DFT results

According to r2SCAN+rVV10, Se₂S [P2₁, #4] has an electron effective mass of 0.63 electron masses.

At the DFT-r2SCAN level, ZrV2Al4 [I4/mmm] shows an electrons per atom (filled shells, Zr 4d) of 3.2, a band centre from the Fermi level (filled shells, Zr 4d) of -1.85 eV, an electrons per atom (filled shells, V 3d) of 4.0, a band centre from the Fermi level (filled shells, V 3d) of -1.62 eV, an electrons per atom (filled shells, Al 3p) of 2.3 and a band centre from the Fermi level (filled shells, Al 3p) of -3.19 eV.